{"formula": "tetragonal TaTiNb₄Si₄", "sg": "P4/m", "xc": "SCAN+rVV10", "formation energy [eV/atom]": -0.73}
{"formula": "PdInSn", "sg": "P63mc", "xc": "PBEsol", "formation energy [eV/atom]": -0.33}
{"formula": "cubic Sc₆Al₂O", "sg": "Fm3̄m", "xc": "r²SCAN", "formation energy [eV/atom]": -0.98}
{"formula": "cubic RhNiP", "sg": "F4̄3m", "xc": "RPA@r²SCAN", "formation energy [eV/atom]": -0.54}
{"formula": "orthorhombic Ge₂Se₃S", "sg": "Fmm2", "xc": "PET-OMAD-S (machine-learned potential)", "formation energy [eV/atom]": -0.06}
{"formula": "monoclinic Pd₃Si", "sg": "C2/m", "lab value": "Pd3Si (Pnma): formation enthalpy -253 kJ/mol, or -0.655 eV/atom (298 K)", "xc": "PBEsol", "formation energy [eV/atom]": -0.60}
{"formula": "orthorhombic Ga₂Al₂PAs₃", "sg": "Pmm2", "xc": "PBEsol", "formation energy [eV/atom]": -0.40}
{"formula": "orthorhombic HfGe₂TiO₈", "sg": "Imm2", "xc": "LAK", "remark": "doubtful: it includes the strain energy of another functional's geometry", "formation energy [eV/atom]": -2.70}
{"formula": "MgRh2Al", "sg": "P4/mmm", "xc": "BEEF-vdW", "formation energy [eV/atom]": -0.84}
{"formula": "monoclinic CdHg₂S₃", "sg": "Cc", "xc": "PBEsol", "formation energy [eV/atom]": -0.35}
{"formula": "Ag2ZnSiS2TeSe", "sg": "P1", "xc": "MACE-MPA-0 (machine-learned potential)", "formation energy [eV/atom]": -0.36}
{"formula": "cubic Cu₆BSn₂", "sg": "Fm3̄m", "xc": "HSE06", "formation energy [eV/atom]": 0.21}